Simulation summary

We ran PBEsol on the (11-20) facet of trigonal Ni2CoFe (No. 164) (t_film = 3.7 Å) and found that its surface energy is 2.75 J/m².
When the (101) facet of tetragonal Au4Rh (No. 87) (t_film = 10.2 Å) is calculated with r²SCAN+SOC (remark: doubtful: it includes the strain energy of another functional's geometry), the surface energy is 1.43 J/m².
We ran r²SCAN+D4+SOC on the (101) facet of tetragonal MgBaPF (No. 129) (t_film = 7.8 Å) (remark: doubtful: it includes the strain energy of another functional's geometry) and found that its surface energy is 0.83 J/m².
We ran MS-B86bl on the (001) surface of TaW3Mo8 (Immm) (14.2 Å film) (remark: doubtful: it includes the strain energy of another functional's geometry) and found that its surface energy is 3.56 J/m².
We ran rMS-RPBEl on the (110) facet of orthorhombic Cu3Ag2Pt (No. 47) (t_film = 8.8 Å) (remark: doubtful: it includes the strain energy of another functional's geometry) and found that its surface energy is 1.07 J/m².
We ran TM on the (11-20) facet of rhombohedral Cu2MgBa (No. 166) (t_film = 4.5 Å) (remark: doubtful: it includes the strain energy of another functional's geometry) and found that its surface energy is 0.81 J/m².
When the (110) facet of cubic CuNiTe (No. 216) (t_film = 4.1 Å) is calculated with HSE06 (remark: doubtful: it includes the strain energy of another functional's geometry), the surface energy is 0.83 J/m².
We ran MACE-MPA-0 (machine-learned potential) on the (010) facet of monoclinic ZrLa2CaO6 (No. 14) (t_film = 9.0 Å) and found that its surface energy is 0.92 J/m².
When the (100) facet of orthorhombic Sn2Zn2Sr3 (No. 71) (t_film = 11.4 Å) is calculated with BEEF-vdW (remark: doubtful: it includes the strain energy of another functional's geometry), the surface energy is 0.73 J/m².
When the (001) facet of tetragonal Zn4Ag (No. 139) (t_film = 9.6 Å) is calculated with GAM (remark: doubtful: it includes the strain energy of another functional's geometry), the surface energy is 1.19 J/m².
We ran HSE06 on the (110) facet of tetragonal Pd2Zr3Hf (No. 99) (t_film = 9.3 Å) (remark: doubtful: it includes the strain energy of another functional's geometry) and found that its surface energy is 1.84 J/m².
We ran r²SCAN+rVV10 on the (010) surface of Hf3Pd2NiGaAl2 (Amm2) (6.1 Å film) and found that its surface energy is 2.38 J/m².
We ran MACE-MPA-0 (machine-learned potential) on the (010) surface of Ga2AlNAs2 (Cm) (7.5 Å film) and found that its surface energy is 0.45 J/m².
We ran MS-B86bl on the (11-20) facet of rhombohedral Sc2GeTe (No. 160) (t_film = 4.0 Å) (remark: doubtful: it includes the strain energy of another functional's geometry) and found that its surface energy is 0.94 J/m².
We ran PBEsol on the (10-10) facet of trigonal Sn3CuAuCo (No. 164) (t_film = 7.0 Å) and found that its surface energy is 1.05 J/m².
When the (010) facet of monoclinic In3Rh2La3 (No. 12) (t_film = 11.9 Å) is calculated with r2SCAN, the surface energy is 1.16 J/m².
When the (010) facet of monoclinic InAgSTe (No. 9) (t_film = 8.6 Å) is calculated with LDA (remark: doubtful: it includes the strain energy of another functional's geometry), the surface energy is 0.44 J/m².
We ran HSE06 on the (11-20) facet of hexagonal FeNaH3 (No. 194) (t_film = 7.5 Å) (remark: doubtful: it includes the strain energy of another functional's geometry) and found that its surface energy is -0.14 J/m².
We ran HSE06 on the (001) facet of tetragonal InAs (No. 136) (t_film = 8.6 Å) and found that its surface energy is 0.49 J/m². Experimentally, InAs (F-43m) has a surface energy of 0.43 J/m² (single crystal, (110) face, indentation).
We ran EAM (force field) on the (100) facet of monoclinic Mo10Ta (No. 12) (t_film = 11.2 Å) and found that its surface energy is 2.58 J/m².
We ran r2SCAN on the (100) facet of tetragonal GaNi3Pt4 (No. 139) (t_film = 9.6 Å) (remark: doubtful) and found that its surface energy is 2.05 J/m².
When the (110) facet of cubic AgAuTiMg (No. 216) (t_film = 11.4 Å) is calculated with PBEsol, the surface energy is 1.37 J/m².
When the (10-11) facet of hexagonal Co6LiGe6 (No. 191) (t_film = 7.5 Å) is calculated with HSE06 (remark: doubtful: it includes the strain energy of another functional's geometry), the surface energy is 1.88 J/m².
When the (110) facet of tetragonal MoTaN (No. 129) (t_film = 10.8 Å) is calculated with PBEsol, the surface energy is 2.58 J/m².
We ran HSE06 on the (010) surface of MgCoGa2 (P21/c) (7.1 Å film) (remark: doubtful: it includes the strain energy of another functional's geometry) and found that its surface energy is 1.57 J/m².
We ran HSE06 on the (110) facet of tetragonal CuAu3Hf2 (No. 99) (t_film = 9.8 Å) (remark: doubtful: it includes the strain energy of another functional's geometry) and found that its surface energy is 1.23 J/m².
When the (010) surface of MgCdZnTe3 (Imm2) (11.2 Å film) is calculated with HISS (remark: doubtful: it includes the strain energy of another functional's geometry), the surface energy is 0.31 J/m².
When the (001) facet of cubic PuB12 (No. 225) (t_film = 11.1 Å) is calculated with PBEsol, the surface energy is 4.06 J/m².
When the (010) facet of orthorhombic Ni2CoVSi5 (No. 44) (t_film = 5.7 Å) is calculated with TM (remark: doubtful: it includes the strain energy of another functional's geometry), the surface energy is 2.18 J/m².
When the (001) facet of monoclinic Au2Ba3Ge4 (No. 12) (t_film = 9.0 Å) is calculated with PET-OMat-S (machine-learned potential), the surface energy is 0.57 J/m².
We ran PBEsol on the (100) facet of orthorhombic V5Ti (No. 65) (t_film = 4.3 Å) and found that its surface energy is 2.46 J/m².
When the (100) facet of monoclinic CrAs2 (No. 12) (t_film = 15.3 Å) is calculated with vdW-DF2 (remark: doubtful: it includes the strain energy of another functional's geometry), the surface energy is 0.27 J/m².